Al2NP in Pmc21, #26, -1% isotropic strain within the (010) plane; DFT-PBEsol; mean atomic volume: 14.6 A^3/atom
BiAlNb6 in Pm-3, #200; DFT-HSE06; mean atomic volume: 18.1 A^3/atom
InCa2O3Cl in P4/nmm, #129; r2SCAN+D3(BJ); mean atomic volume: 15.9 A^3/atom
ordered Rb0.5K0.5ZnSb in P-3m1, #164; PET-OMAD-S (machine-learned potential); mean atomic volume: 31.5 A^3/atom
HHgCl3 in P-1, #2, pressure: 1.5 GPa; r2SCAN+D3(BJ); mean atomic volume: 22.3 A^3/atom
GaLaSe2 in P21, #4, +1% isotropic strain within the (001) plane; MACE-MPA-0 (machine-learned potential); mean atomic volume: 25.9 A^3/atom
V2CGe in P63/mmc, #194; BLYP; mean atomic volume: 12.5 A^3/atom
Cd3PbSe4 in Pmmm; DFT-r2SCAN; mean atomic volume: 24.6 A^3/atom
TiAs in P63/mmc, +3% uniaxial strain along [11-20]; DFT-HSE06; mean atomic volume: 17.1 A^3/atom
Ca2VAsO7 in Cm, -0.5% uniaxial strain along [100]; DFT-PBEsol; mean atomic volume: 14.4 A^3/atom
Ir2FeTa in I-4m2, #119; MACE-MPA-0 (machine-learned potential) (remark: not the ground state); mean atomic volume: 14.7 A^3/atom
RbCsHOCl in P1, #1, +1.5% isotropic strain within the (001) plane; DFT-r2SCAN; mean atomic volume: 28.0 A^3/atom
Ta4WMoPt2 in Amm2; DFT-r2SCAN; mean atomic volume: 16.8 A^3/atom
Mo3Ti2Nb4 in P-3m1, #164; DFT-r2SCAN; mean atomic volume: 16.8 A^3/atom
Ag2CaP in Cm, #8; rev-vdW-DF2; mean atomic volume: 22.1 A^3/atom
Cu7FeCo2 in Pm, #6; DFT-PBEsol; mean atomic volume: 11.1 A^3/atom
Zr2FeHg in P4/mmm; DFT-r2SCAN; mean atomic volume: 19.3 A^3/atom
Al4Pt2MoTi in Pmmm, #47; AM05; mean atomic volume: 14.7 A^3/atom
AuNb2C in R-3m, #166; DFT-PBEsol; mean atomic volume: 14.7 A^3/atom
D022 vanadium trialuminide in I4/mmm, #139, +0.5% isotropic strain within the (110) plane; r2SCAN-L; mean atomic volume: 14.4 A^3/atom
IrLi2Sb in F-43m, #216; rev-vdW-DF2; mean atomic volume: 15.6 A^3/atom
Ta2Mo3C2N3 in P3m1; DFT-PBEsol; mean atomic volume: 10.3 A^3/atom
TaZrYO6 in P42nm, #102; r2SCAN+rVV10; mean atomic volume: 13.0 A^3/atom
Mo5Nb in Cmmm, #65; r2SCAN+rVV10; mean atomic volume: 15.9 A^3/atom